Calculated properties

r²SCAN+rVV10 predicts that triclinic C12H18O7 [P-1] has an effective mass of electrons of 6.00 mₑ.
r2SCAN gives orthorhombic BaCu6Ge2S8 [Pbcm] a NN Ge–S separation of 2.21 Å, a NN Cu–S separation of 2.27 Å and a NN Ba–S separation of 3.05 Å.
r2SCAN gives trigonal Ti6Sn2O [P-3m1] a modulus of rigidity of 29.9 GPa, an E-modulus of 83.3 GPa, a Poisson's ratio (μ) of 0.39, a crystal density of 6.20 g/cm3, an inverse volume compressibility of 132 GPa and an elastic anisotropy (universal index) of 17.
r2SCAN gives CaCu3Ga5 [Cmcm] a heat of formation of -0.21 eV/atom.
r2SCAN gives Sc4Pt2AgAu [R-3m] a modulus of rigidity of 36.6 GPa, an E-modulus of 100 GPa, a Poisson's ratio (μ) of 0.37, a crystal density of 9.78 g/cm3, an inverse volume compressibility of 125 GPa and an elastic anisotropy (universal index) of 0.12.
r2SCAN predicts that Cu7Ag2Au2 [P-1] has a N(EF) of 0.28 per eV per atom.
r2SCAN predicts that ScMg3Pd4 [P4/mmm] has an avg. Bader charge (Sc) of 1.61 e, an avg. Bader charge (Mg) of 1.58 e and an avg. Bader charge (Pd) of -1.59 e.
r2SCAN predicts that rhombohedral PaIO6 [R-3] has an effective mass of conduction electrons within the a–b plane of 7.0 mₑ and an electron m* (∥ c) of 1.4 mₑ.
r2SCAN predicts that tetragonal Ba2MgAg2 [P4/mbm] has an absolute value of eQV_zz/h at the magnesium nucleus of 2.13 MHz, a highest ν_NQR(Mg) of 0.639 MHz, a zz component of the Ag electric-field-gradient tensor in its principal axis system of 7.49 ×10²¹ V/m² and a η of the EFG at Ag of 0.28.
r2SCAN predicts that monoclinic Sr3GaAl3 [C2/m] has an avg. Bader charge (Sr) of 1.28 e, an avg. Bader charge (Ga) of -1.85 e and an avg. Bader charge (Al) of -0.66 e.
HSE06 predicts that rhombohedral Sr2LaBiO6 [R-3] has a calculated minimum direct band gap of 4.05 eV, a calculated E_gap with SO coupling of 3.78 eV and a calculated smallest direct gap including spin–orbit coupling (SOC) of 4.09 eV.
r²SCAN+rVV10 shifted to the HSE06 gap gives Rb2LaBiSe4 [P2/m] a calculated excess of the optical onset over the energy gap of 0.31 eV, a threshold energy for direct absorption of 10 per micrometer of 3.05 eV, an optical absorption coefficient for vertical transitions at a wavelength of 589 nm of 0.00 per μm and an ideal PCE at 0.5 μm absorber thickness (direct transitions only) of 8.5 %.